* rearranged form of fluorinated monoclinic HfO2(-111), with F, after replacing 2.3 O per nm² by 2 F each, removal of one surface atom as HfF4(g), 1.31 nm² cell: RPBE//r²SCAN+rVV10 (remark: not checked against measurements; a rebuilt layer, which a real surface needn't reach; an upper bound) energy required for removal at the least strongly held site found, any ligands being taken from the surface 1.13 eV